At the LDA level, the (111) surface plane of face-centered cubic cobalt (4.1 Å film) shows a work function of 5.33 eV. Experimentally, Co (fcc, Fm-3m) has a work function of 5 eV.
According to r2SCAN+rVV10, Cl substituting for Se in 1T-SnSe2 in P-3m1 (1 in 18) has a calculated widest gap near the Fermi level of 0.940 eV and a calculated gap between filled and empty levels of 0.000 eV. In the lab, undoped SnSe2 (P-3m1) shows a band gap of 1.02 eV.